DFT results

compound, case, functional, remark, second-order elastic constant C44 [GPa], second-order elastic constant C55 [GPa], second-order elastic constant C66 [GPa]
HfO2 (polar orthorhombic Pca2₁) doped with Mg on 6.25% of the cation sublattice and charge-balanced by vacancies on 3.12% of O sites, "no applied stress, random alloy modelled by one Hf30Mg2O62 SQS, single-domain, axis convention: 1 the longest axis, 3 parallel to P on the fluorite-referenced branch", r2SCAN+rVV10, not checked against measurements, 82, 84, 113
Ge-alloyed polar Pca2₁ Hf0.5Zr0.5O2 with Ge on 6.25% of cation sites, "(111) layer strained biaxially by 0%, random alloy modelled by a single Hf15Zr15Ge2O64 SQS, no domain walls, long axis as 1 and polarization direction as 3, fluorite taken as the nonpolar reference", DFT-LDA, not checked against measurements, 86, 81, 121
polar orthorhombic (Pca21) Hf0.5Zr0.5O2 with S on 6.25% of the anion sites, "no applied stress, random alloy modelled by one Hf16Zr16O60S4 SQS, single-domain, axis convention: 1 the longest axis, 3 parallel to P on the fluorite-referenced branch", r2SCAN+rVV10, not checked against measurements, 52, 86, 128
Hf0.5Zr0.5O2 (polar orthorhombic Pca2₁) doped with Y on 6.25% of the cation sublattice and charge-balanced by vacancies on 1.56% of O sites, "(001) layer strained biaxially by -1%, random alloy modelled by a single Hf15Zr15Y2O63 SQS, no domain walls, long axis as 1 and polarization direction as 3, fluorite taken as the nonpolar reference", r2SCAN meta-GGA, not checked against measurements, 87, 83, 123